Calculated properties

crystal	system	functional	remark	result
a free-standing (111) film of 4 cation layers cut from polar orthorhombic (Pca21) ZrO2	polar axis c, with 4 H2O taken up on each face and 1 × (H⁺ taken off on the positive face and H⁺ added on the negative face) per 46 Å² cell	LDA on r2SCAN+rVV10 geometries	not checked against measurements	surface energy (mean of both faces, relative to the crystal and free H2O at 0 K) -0.73 J/m²; energy relative to the bulk monoclinic (P21/c) phase and free H2O at 0 K -221.7 meV per cation; energy of the crystal that it was cut from relative to the bulk monoclinic (P21/c) phase 40.1 meV per cation; energy change from the bare film (per cell, taking up H2O, negative if favorable) -12.778 eV
unsupported 8-cation-layer (110) slab cleaved from ferroelectric o-HfO2 (Pca21)	36 Å² surface cell with 1 × (3 O removed, 2 N substituted in) on each side, polar along [001]	r2SCAN on r2SCAN+rVV10 geometries	not checked against measurements	surface energy (mean of both faces, relative to the crystal and free NH3 and H2O at 0 K) 3.84 J/m²; energy relative to the bulk monoclinic (P21/c) phase and free NH3 and H2O at 0 K 1153.9 meV per cation; energy of the crystal that it was cut from relative to the bulk monoclinic (P21/c) phase 61.7 meV per cation; energy change from the bare film (per 3 O replaced by 2 N, taking up NH3 and giving off H2O, negative if favorable) 4.587 eV; magnitude of the difference between its faces' vacuum levels 0.01 eV
unsupported 6-cation-layer (100) slab cleaved from ferroelectric o-Hf0.5Zr0.5O2 (Pca21)	2 NH3 adsorbed for every 26 Å² of each face, alternately stacked Hf and Zr planes, polar direction parallel to c	one-shot HSE06 on r2SCAN+rVV10 orbitals and geometries	not checked against measurements	surface energy (mean of both faces, relative to the crystal and free NH3 at 0 K) 0.63 J/m²; energy relative to the bulk monoclinic (P21/c) phase and free NH3 at 0 K 232.9 meV per cation; energy of the crystal that it was cut from relative to the bulk monoclinic (P21/c) phase 66.1 meV per cation; energy change from the bare film (per NH3 taken up, negative if favorable) -0.655 eV